We ran r2SCAN on AlN (hexagonal, P63mc) with 2.78% Bi occupancy on the N site (1.3×10²¹ cm⁻³) (periodic neutral impurities, r2SCAN lattice of the undoped host, spin-orbit coupling neglected) (remark: not checked against measurements) and found that its calculated mean energy of the Bi p level in the gap (above the valence band edge) is 1.93 eV, its calculated bottom of the Bi p level in the gap (above the valence band edge) is 1.68 eV, its calculated top of the Bi p level in the gap (above the valence band edge) is 2.33 eV, its filling of the Bi p level in the gap is 100 % and its share on Bi of the Bi p level in the gap is 44 %.